Computed values

r2SCAN with a full core hole predicts that an O atom (neighbours Ga at 1.79 Å (which has 4 O), In at 2.09 Å (6 O); 3.47 Å from the defect) at an O vacancy (charge +2; the missing O was bonded to 1 In, 1 Ga and 1 Zn; nearest metals In at 2.8 Å, Zn at 2.9 Å, Ga at 3.1 Å, In at 3.3 Å and Ga at 3.5 Å) in amorphous indium gallium zinc oxide with an atomic ratio of In:Ga:Zn = 2:3:1 (smeared by 1 eV, energy axis anchored to the peak position measured for ZnO) (remark: such values missed their lab check; a learned potential made the glass; includes a lasting rearrangement of the glass) has an onset of the O K-edge absorption (where the cross-section reaches 0.25 Mb) of 531.04 eV, a centroid of the O K-edge absorption (over 528 to 548 eV) of 538.28 eV, a peak energy of the O K-edge absorption (1st of 3 peaks) of 534.6 eV, a peak energy of the O K-edge absorption (2nd of 3 peaks) of 540.0 eV and a peak energy of the O K-edge absorption (3rd of 3 peaks) of 546.8 eV.
LAK with a full core hole on r2SCAN geometries gives an O atom (neighbours Zn at 1.95 Å (which has 4 O), Zn at 1.99 Å (4 O), Zn at 2.01 Å (4 O), Zn at 2.11 Å (4 O)) in amorphous In-Ga-Zn oxide (In:Ga:Zn = 1:3:6) (defect-free, quenched sample 6, 1 eV broadening, energy scale calibrated to ZnO's measured peak) (remark: such values missed their lab check; a learned potential made the glass) an onset of the O K-edge absorption (where the cross-section reaches 0.25 Mb) of 532.00 eV, a centroid of the O K-edge absorption (over 528 to 548 eV) of 538.43 eV, a peak energy of the O K-edge absorption (1st of 5 peaks) of 534.3 eV, a peak energy of the O K-edge absorption (2nd of 5 peaks) of 536.7 eV, a peak energy of the O K-edge absorption (3rd of 5 peaks) of 540.3 eV and a peak energy of the O K-edge absorption (4th of 5 peaks) of 542.5 eV.
r2SCAN with a full core hole predicts that an O atom (neighbours Ga at 1.87 Å (which has 5 O), In at 2.09 Å (5 O), In at 2.12 Å (5 O); 2.28 Å from the defect) at an O vacancy (charge +2; the missing O was bonded to 2 In and 2 Ga; nearest metals Ga at 2.0 Å, Ga at 2.1 Å, In at 2.4 Å, In at 2.5 Å and Ga at 3.2 Å) in amorphous ternary oxide containing indium and gallium in a mole ratio of 1 to 1 (smeared by 1 eV, energy axis anchored to the peak position measured for ZnO) (remark: such values missed their lab check; a learned potential made the glass) has an onset of the O K-edge absorption (where the cross-section reaches 0.25 Mb) of 531.74 eV, a centroid of the O K-edge absorption (over 528 to 548 eV) of 538.28 eV, a peak energy of the O K-edge absorption (1st of 2 peaks) of 533.7 eV and a peak energy of the O K-edge absorption (2nd of 2 peaks) of 539.7 eV.
LAK with a full core hole on r2SCAN geometries predicts that an O atom (neighbours Ga at 1.88 Å (which has 4 O), Zn at 1.95 Å (4 O), Zn at 1.99 Å (4 O)) in amorphous ternary oxide containing gallium and zinc in a mole ratio of 1 to 2 (defect-free quenched configuration #2, spectral broadening 1 eV, measured ZnO peak used as the energy calibration standard) (remark: such values missed their lab check; a learned potential made the glass) has an onset of the O K-edge absorption (where the cross-section reaches 0.25 Mb) of 531.93 eV, a centroid of the O K-edge absorption (over 528 to 548 eV) of 538.48 eV, a peak energy of the O K-edge absorption (1st of 3 peaks) of 534.0 eV, a peak energy of the O K-edge absorption (2nd of 3 peaks) of 536.3 eV and a peak energy of the O K-edge absorption (3rd of 3 peaks) of 546.2 eV.